When CrK<sub>2</sub>O<sub>7</sub>S (space group P2<sub>1</sub>/c, no. 14) is calculated with r2SCAN shifted to the HSE06 gap, the refractive index at 589 nm (at 59° from c) is 1.72, the refractive index at 589 nm (along b) is 1.78 and the refractive index at 589 nm (at 31° from a) is 1.79. When W2MoTe2Se4 (space group P3m1) is calculated with r2SCAN+rVV10 shifted to the HSE06 gap, the refractive index at 589 nm (across c) is 4.42 and the refractive index at 589 nm (along c) is 3.39. We ran r2SCAN+rVV10 shifted to the HSE06 gap on Sn3GeTe4 (space group R3m) and found that its refractive index at 589 nm (across c) is 4.25 and its refractive index at 589 nm (along c) is 4.80. We ran r2SCAN+rVV10 shifted to the HSE06 gap on C<sub>8</sub>H<sub>7</sub>BrN<sub>2</sub> (space group P2<sub>1</sub>/c, no. 14) and found that its refractive index at 589 nm (at 8° from a) is 1.71, its refractive index at 589 nm (nearly perpendicular to the ab plane) is 1.92 and its refractive index at 589 nm (along b) is 2.11. When HfK<sub>2</sub>S<sub>4</sub>Sn (space group P2/m, no. 10) is calculated with r2SCAN+rVV10 shifted to the HSE06 gap, the refractive index at 589 nm (perpendicular to the ab plane) is 2.47, the refractive index at 589 nm (along b) is 3.14 and the refractive index at 589 nm (along a) is 4.34. We ran r2SCAN+rVV10 shifted to the HSE06 gap on Cl<sub>6</sub>Cu<sub>2</sub>NaSb (space group R-3, no. 148) and found that its refractive index at 589 nm (across c) is 2.20 and its refractive index at 589 nm (along c) is 2.00. We ran r2SCAN shifted to the HSE06 gap on N<sub>2</sub>OTi<sub>2</sub> (space group P1, no. 1) and found that its refractive index at 589 nm (at 38° from c) is 3.30, its refractive index at 589 nm (at 52° from c) is 3.38 and its refractive index at 589 nm (at 28° from b) is 3.42. When BaAg(SeO3)2 (space group C2/c) is calculated with r2SCAN shifted to the HSE06 gap, the refractive index at 589 nm (at 19° from a) is 1.75, the refractive index at 589 nm (at 19° from c) is 2.03 and the refractive index at 589 nm (along b) is 2.98. We ran r2SCAN+rVV10 shifted to the HSE06 gap on C<sub>2</sub>H<sub>6</sub>TeI<sub>2</sub> (space group C2/c, no. 15) and found that its refractive index at 589 nm (along b) is 1.93, its refractive index at 589 nm (at 40° from a) is 1.95 and its refractive index at 589 nm (at 46° from c) is 4.29. We ran r2SCAN+rVV10 shifted to the HSE06 gap on Ag<sub>2</sub>CaCl<sub>8</sub>Pu (space group P2/m, no. 10) and found that its refractive index at 589 nm (at 41° from c) is 1.10, its refractive index at 589 nm (along b) is 1.94 and its refractive index at 589 nm (at 38° from a) is 2.58. We ran r2SCAN+U shifted to the HSE06 gap on SrMnO2Cl (space group Cmcm) and found that its refractive index at 589 nm (along a) is 1.87, its refractive index at 589 nm (along b) is 1.71 and its refractive index at 589 nm (along c) is 1.93. When C24H14N2 (space group P21) is calculated with r2SCAN+rVV10 shifted to the HSE06 gap, the refractive index at 589 nm (at 28° from c) is 1.87, the refractive index at 589 nm (along b) is 2.14 and the refractive index at 589 nm (at 30° from a) is 2.32. We ran r2SCAN+rVV10 shifted to the HSE06 gap on Cl<sub>8</sub>Cs<sub>2</sub>Hg<sub>2</sub>Pd (space group C2/m, no. 12) and found that its refractive index at 589 nm (at 16° from c) is 1.80, its refractive index at 589 nm (along b) is 1.85 and its refractive index at 589 nm (at 38° from a) is 2.01. We ran r2SCAN+rVV10 shifted to the HSE06 gap on C4H6CuN8 (space group P21/c) and found that its refractive index at 589 nm (at 32° from a) is 1.52, its refractive index at 589 nm (at 52° from c) is 1.65 and its refractive index at 589 nm (along b) is 2.01. When Sr5V3O12F (space group P63/m) is calculated with r2SCAN shifted to the HSE06 gap, the refractive index at 589 nm (across c) is 1.89 and the refractive index at 589 nm (along c) is 1.88. Experiment gives it a refractive index of 1.8576 (at 589 nm, middle principal value) and a refractive index of 1.8416 (at 589 nm, least principal value). We ran r2SCAN+rVV10 shifted to the HSE06 gap on Br<sub>5</sub>I<sub>2</sub>Pb<sub>2</sub>Rb<sub>3</sub> (space group I4/mmm, no. 139) and found that its refractive index at 589 nm (across c) is 2.17 and its refractive index at 589 nm (along c) is 2.16. We ran r2SCAN+U shifted to the HSE06 gap on Li₂CeYF₈ (space group I-4, tetragonal) and found that its refractive index at 589 nm (across c) is 1.47 and its refractive index at 589 nm (along c) is 1.49. We ran r2SCAN+rVV10 shifted to the HSE06 gap on FO<sub>2</sub>P (space group P2<sub>1</sub>2<sub>1</sub>2<sub>1</sub>, no. 19) and found that its refractive index at 589 nm (along a) is 1.54, its refractive index at 589 nm (along b) is 1.51 and its refractive index at 589 nm (along c) is 1.59. We ran r2SCAN shifted to the HSE06 gap on GeK<sub>2</sub>O<sub>2</sub> (space group P-1, no. 2) and found that its refractive index at 589 nm (at 53° from b) is 1.84, its refractive index at 589 nm (at 49° from a) is 1.86 and its refractive index at 589 nm (at 38° from b) is 1.93. We ran r2SCAN shifted to the HSE06 gap on SV (space group Cmcm, no. 63) and found that its refractive index at 589 nm (along a) is 3.22, its refractive index at 589 nm (along b) is 3.18 and its refractive index at 589 nm (along c) is 3.50. When BiSe<sub>3</sub>Y (space group R3m, no. 160) is calculated with r2SCAN shifted to the HSE06 gap + spin-orbit coupling, the refractive index at 589 nm (across c) is 3.76 and the refractive index at 589 nm (along c) is 3.72. We ran r2SCAN+U shifted to the HSE06 gap on CaCl<sub>6</sub>NaU (space group P-31c, no. 163) and found that its refractive index at 589 nm (across c) is 1.76 and its refractive index at 589 nm (along c) is 1.72. We ran r2SCAN shifted to the HSE06 gap + spin-orbit coupling on O<sub>3</sub>PbZr (space group R-3c, no. 167) and found that its refractive index at 589 nm (across c) is 2.55 and its refractive index at 589 nm (along c) is 2.51. Experimentally, O3PbZr (Pbam) has a refractive index of 2.18 (at 589 nm, middle principal value). We ran r2SCAN shifted to the HSE06 gap on EuGe<sub>2</sub>O<sub>7</sub>Y (space group C2, no. 5) and found that its refractive index at 589 nm (at 14° from c) is 1.73, its refractive index at 589 nm (at 26° from a) is 1.77 and its refractive index at 589 nm (along b) is 1.77.